Simulation summary

amorphous form of InGaZnO4, O atom (bonded to 2 In, 1 Ga and 1 Zn; 2.90 Å from the defect) at an O vacancy holding two H (charge 0; as two H on metals; the missing O was bonded to 2 In and 1 Ga; nearest metals In at 2.0 Å, Ga at 2.0 Å, In at 2.9 Å, Ga at 3.6 Å and Ga at 3.9 Å) | LAK on r²SCAN geometries (remark: such values missed their lab check; a learned potential made the glass; includes a lasting rearrangement of the glass) | ¹⁷O quadrupolar coupling constant C_Q 3.12 MHz